| crystal | case | theory | remark | result |
|---|---|---|---|---|
| non-crystalline In–Ga–Zn oxide with [In]:[Ga]:[Zn] = 4:1:1 | O atom (of a hydroxyl; neighbours In at 2.07 Å (which has 6 O), In at 2.21 Å (4 O), In at 2.54 Å (7 O); H at 0.973 Å; 0.97 Å from the defect) at interstitial H (charge -1; as a hydroxyl; nearest metals In at 2.4 Å, In at 2.5 Å, In at 2.8 Å, In at 2.9 Å and In at 2.9 Å) | HSE06 on r2SCAN geometries | such values missed their lab check; a learned potential made the glass; it may ionize in a larger cell; metals trap two of the electrons, and in HSE06 such forms are almost never as stable as charge +1; includes a lasting rearrangement of the glass; the sign means little, as η is near 1 | ¹⁷O quadrupolar coupling constant C_Q -5.95 MHz; quadrupolar asymmetry 0.96 |
| low-density amorphous InGaZnO₄ (5.24 g/cm³) | O atom (bonded to 1 In, 1 Ga and 1 Zn; 2.71 Å from the defect) at an O vacancy holding one H (charge +1; as H on metal; the missing O was bonded to 2 In, 1 Ga and 1 Zn; nearest metals Ga at 1.8 Å, Zn at 2.0 Å, In at 2.5 Å, In at 3.1 Å and In at 3.7 Å) | DFT-r2SCAN | such values missed their lab check; a learned potential made the glass | ¹⁷O quadrupolar coupling constant C_Q 5.25 MHz; quadrupolar asymmetry 0.28 |
| non-crystalline In–Ga–Zn oxide with [In]:[Ga]:[Zn] = 3:1:2 | O atom (bonded to 2 In and 1 Ga at 1.88 to 2.13 Å), pristine, quenched model 7 | r2SCAN with semicore states | such values missed their lab check; a learned potential made the glass | ¹⁷O quadrupolar coupling constant C_Q 3.31 MHz |
| non-crystalline In–Ga–Zn oxide with [In]:[Ga]:[Zn] = 3:1:1 | O atom (bonded to 4 In; 3.51 Å from the defect) at interstitial H (charge -1; as a hydroxyl; nearest metals In at 2.5 Å, Zn at 2.7 Å, In at 2.7 Å, In at 2.8 Å and In at 3.1 Å) | DFT-r2SCAN | such values missed their lab check; a learned potential made the glass; it may ionize in a larger cell; metals trap two of the electrons, and in HSE06 such forms are almost never as stable as charge +1; includes a lasting rearrangement of the glass | ¹⁷O quadrupolar coupling constant C_Q -2.81 MHz; quadrupolar asymmetry 0.89 |
| non-crystalline In–Ga–Zn oxide with [In]:[Ga]:[Zn] = 1:1:4 | O atom (bonded to 1 Ga and 3 Zn; 2.87 Å from the defect) at an O vacancy holding two H (charge +2; as one H on metal and a hydroxyl; the missing O was bonded to 2 Ga and 1 Zn; nearest metals Ga at 1.8 Å, Zn at 1.9 Å, Ga at 2.0 Å, Ga at 3.2 Å and Ga at 3.4 Å) | HSE06 on r2SCAN geometries | such values missed their lab check; a learned potential made the glass | ¹⁷O quadrupolar coupling constant C_Q -3.37 MHz |
| amorphous In-Ga-Zn oxide (In:Ga:Zn = 1:3:6) | O atom (bonded to 1 Ga and 3 Zn; 3.81 Å from the defect) at an O vacancy (charge +2; the missing O was bonded to 1 Ga and 3 Zn; nearest metals Zn at 2.1 Å, Ga at 2.3 Å, Zn at 2.5 Å, Zn at 2.6 Å and Zn at 3.1 Å) | DFT-r2SCAN | such values missed their lab check; a learned potential made the glass; includes a lasting rearrangement of the glass | ¹⁷O quadrupolar coupling constant C_Q 2.58 MHz; quadrupolar asymmetry 0.80 |
| non-crystalline In–Ga–Zn oxide with [In]:[Ga]:[Zn] = 2:1:1 | O atom (neighbours Ga at 1.97 Å (which has 5 O), Zn at 1.97 Å (4 O), In at 2.06 Å (4 O), In at 2.51 Å (4 O); 2.74 Å from the defect) at an O vacancy holding one H (charge +1; as H on metal; the missing O was bonded to 3 In and 1 Zn; nearest metals Zn at 1.9 Å, In at 2.1 Å, In at 2.5 Å, In at 2.6 Å and Zn at 3.5 Å) | HSE06 on r2SCAN geometries | such values missed their lab check; a learned potential made the glass; the sign means little, as η is near 1 | ¹⁷O quadrupolar coupling constant C_Q 3.71 MHz; quadrupolar asymmetry 0.90 |
| non-crystalline In–Ga–Zn oxide with [In]:[Ga]:[Zn] = 2:2:1 | O atom (bonded to 2 In and 1 Ga; 2.51 Å from the defect) at interstitial H (charge -1; as H on metal; nearest metals In at 1.9 Å, In at 2.0 Å, Ga at 2.8 Å, Ga at 3.0 Å and In at 3.3 Å) | HSE06 on r2SCAN geometries | such values missed their lab check; a learned potential made the glass; usually not the lowest form at this charge | ¹⁷O quadrupolar coupling constant C_Q 5.49 MHz |
| non-crystalline In–Ga–Zn oxide with [In]:[Ga]:[Zn] = 10:1:1 | O atom (bonded to 3 In; to 3 In and 1 Ga without the defect; 1.90 Å from the defect) at an O vacancy (charge +2; the missing O was bonded to 4 In; nearest metals In at 2.1 Å, In at 2.3 Å, In at 2.7 Å, In at 2.9 Å and In at 3.2 Å) | DFT-r2SCAN | such values missed their lab check; a learned potential made the glass | ¹⁷O quadrupolar coupling constant C_Q -3.16 MHz; quadrupolar asymmetry 0.40 |
| non-crystalline In–Ga–Zn oxide with [In]:[Ga]:[Zn] = 5:1:3 | O atom (bonded to 4 In; 2.36 Å from the defect) at an O vacancy (charge +2; the missing O was bonded to 4 In; nearest metals In at 2.1 Å, In at 2.4 Å, In at 2.5 Å, In at 2.6 Å and Zn at 3.7 Å) | HSE06 on r2SCAN geometries | such values missed their lab check; a learned potential made the glass | ¹⁷O quadrupolar coupling constant C_Q 2.54 MHz |
| amorphous oxide of In and Ga in the atomic ratio 3:1 | O atom (bonded to 2 In and 1 Ga; 3.56 Å from the defect) at an O vacancy (charge 0; the missing O was bonded to 2 In and 1 Ga; nearest metals Ga at 1.6 Å, In at 2.0 Å, In at 2.6 Å, In at 2.9 Å and In at 3.7 Å) | LAK on r2SCAN geometries | such values missed their lab check; a learned potential made the glass | ¹⁷O quadrupolar coupling constant C_Q 5.09 MHz |
| amorphous In-Ga-Zn oxide (In:Ga:Zn = 1:3:2) | O atom (bonded to 1 In and 2 Zn; to 1 In and 3 Zn without the defect; 3.30 Å from the defect) at an O vacancy (charge +2; the missing O was bonded to 2 In and 1 Ga; nearest metals Ga at 2.0 Å, Ga at 2.4 Å, In at 2.4 Å, In at 3.0 Å and Ga at 3.0 Å) | HSE06 on r2SCAN geometries | such values missed their lab check; a learned potential made the glass; includes a lasting rearrangement of the glass | ¹⁷O quadrupolar coupling constant C_Q 3.21 MHz |
| non-crystalline In–Ga–Zn oxide with [In]:[Ga]:[Zn] = 4:2:3 | O atom (bonded to 1 In and 3 Zn; 3.91 Å from the defect) at an O vacancy (charge +2; the missing O was bonded to 2 In and 2 Zn; nearest metals In at 2.2 Å, Zn at 2.3 Å, Zn at 2.4 Å, In at 2.5 Å and In at 3.4 Å) | HSE06 on r2SCAN geometries | such values missed their lab check; a learned potential made the glass | ¹⁷O quadrupolar coupling constant C_Q -3.49 MHz |
| non-crystalline In–Ga–Zn oxide with [In]:[Ga]:[Zn] = 2:1:2 | O atom (bonded to 1 In, 1 Ga and 1 Zn at 1.85 to 2.18 Å), pristine, quenched model 2 | LAK on r2SCAN geometries | such values missed their lab check; a learned potential made the glass; the sign means little, as η is near 1 | ¹⁷O quadrupolar coupling constant C_Q 3.83 MHz |
| non-crystalline In–Ga–Zn oxide with [In]:[Ga]:[Zn] = 5:1:6 | O atom (bonded to 1 In and 3 Zn; 3.41 Å from the defect) at interstitial H (charge -1; as H on metal; nearest metals In at 1.8 Å, Zn at 2.2 Å, Zn at 2.5 Å, Zn at 3.2 Å and In at 3.3 Å) | LAK on r2SCAN geometries | such values missed their lab check; a learned potential made the glass; usually not the lowest form at this charge | ¹⁷O quadrupolar coupling constant C_Q 2.00 MHz |
| amorphous oxide of In and Zn in the atomic ratio 2:1 | O atom (bonded to 3 In and 1 Zn; to 2 In and 2 Zn without the defect; 3.01 Å from the defect) at interstitial H (charge -1; as a hydroxyl; nearest metals Zn at 2.3 Å, Zn at 2.5 Å, In at 2.7 Å, In at 2.9 Å and In at 2.9 Å) | HSE06 on r2SCAN geometries | such values missed their lab check; a learned potential made the glass; it may ionize in a larger cell; metals trap two of the electrons, and in HSE06 such forms are almost never as stable as charge +1; includes a lasting rearrangement of the glass | ¹⁷O quadrupolar coupling constant C_Q -2.82 MHz |
| amorphous oxide of In and Zn in the atomic ratio 1:2 | O atom (bonded to 3 In and 1 Zn; 3.88 Å from the defect) at interstitial H (charge -1; as H on metal; nearest metals Zn at 1.5 Å, In at 2.2 Å, Zn at 2.5 Å, In at 2.6 Å and Zn at 2.8 Å) | HSE06 on r2SCAN geometries | such values missed their lab check; a learned potential made the glass; usually not the lowest form at this charge; includes a lasting rearrangement of the glass | ¹⁷O quadrupolar coupling constant C_Q 3.67 MHz |
| In₂O₃ (amorphous) | O atom (bonded to 4 In at 2.15 to 2.35 Å) (the lower in coupling of 2 such), pristine, quenched model 1 | HSE06 on r2SCAN geometries | such values missed their lab check; a learned potential made the glass | ¹⁷O quadrupolar coupling constant C_Q 2.20 MHz |
| amorphous oxide of Ga and Zn in the atomic ratio 5:1 | O atom (bonded to 3 Ga; 2.54 Å from the defect) at interstitial H (charge +1; as a hydroxyl; nearest metals Ga at 2.3 Å, Ga at 2.4 Å, Ga at 2.5 Å, Ga at 2.5 Å and Ga at 3.1 Å) | HSE06 on r2SCAN geometries | such values missed their lab check; a learned potential made the glass | ¹⁷O quadrupolar coupling constant C_Q 5.83 MHz |
| amorphous Ga2O3 | O atom (of a hydroxyl; neighbours Ga at 1.85 Å (which has 4 O), Ga at 1.94 Å (5 O); H at 0.969 Å; 0.97 Å from the defect) at interstitial H (charge -1; as a hydroxyl; nearest metals Ga at 2.4 Å, Ga at 2.4 Å, Ga at 2.8 Å, Ga at 3.0 Å and Ga at 3.3 Å) | HSE06 on r2SCAN geometries | such values missed their lab check; a learned potential made the glass; metals trap two of the electrons, and in HSE06 such forms are almost never as stable as charge +1; includes a lasting rearrangement of the glass; the sign means little, as η is near 1 | ¹⁷O quadrupolar coupling constant C_Q -7.04 MHz; quadrupolar asymmetry 0.96 |
| amorphous In-Ga oxide (In:Ga = 1:5) | O atom (bonded to 3 Ga at 1.80 to 1.94 Å), defect-free, quenched sample 2 | LAK on r2SCAN geometries | such values missed their lab check; a learned potential made the glass | ¹⁷O quadrupolar coupling constant C_Q 4.65 MHz |
| non-crystalline In–Ga–Zn oxide with [In]:[Ga]:[Zn] = 2:3:1 | O atom (bonded to 3 In and 1 Zn; 2.71 Å from the defect) at an O vacancy holding one H (charge -1; as H on metal; the missing O was bonded to 2 In, 1 Ga and 1 Zn; nearest metals In at 1.5 Å, In at 1.8 Å, In at 2.6 Å, In at 2.8 Å and Ga at 3.4 Å) | DFT-r2SCAN | such values missed their lab check; a learned potential made the glass; metals trap two of the electrons, and in HSE06 such forms are almost never as stable as charge +1 | ¹⁷O quadrupolar coupling constant C_Q -2.38 MHz; quadrupolar asymmetry 0.17 |
| amorphous In-Ga oxide (In:Ga = 2:1) | O atom (bonded to 4 In; 3.39 Å from the defect) at an O vacancy (charge 0; the missing O was bonded to 2 In and 1 Ga; nearest metals In at 1.7 Å, In at 1.7 Å, Ga at 2.6 Å, Ga at 3.1 Å and Ga at 3.3 Å) | LAK on r2SCAN geometries | such values missed their lab check; a learned potential made the glass; it may ionize in a larger cell | ¹⁷O quadrupolar coupling constant C_Q 1.82 MHz |
| non-crystalline In–Ga–Zn oxide with [In]:[Ga]:[Zn] = 1:1:2 | O atom (bonded to 1 Ga and 3 Zn; 3.28 Å from the defect) at an O vacancy holding one H (charge +1; as H on metal; the missing O was bonded to 1 In, 1 Ga and 2 Zn; nearest metals Zn at 1.9 Å, Ga at 1.9 Å, In at 2.2 Å, Zn at 2.4 Å and In at 3.4 Å) | HSE06 on r2SCAN geometries | such values missed their lab check; a learned potential made the glass | ¹⁷O quadrupolar coupling constant C_Q 2.22 MHz |